Calculated properties

Within r²SCAN+rVV10, the (011) facet of CoTe3 (cobalt telluride) in #14 (NSP calculation) is found to have a surface energy per unit area of 0.50 J/m2.

Within r²SCAN+rVV10, the (01-18) surface of TaN2H2 in R3m is found to have a surface energy per unit area of 1.38 J/m2.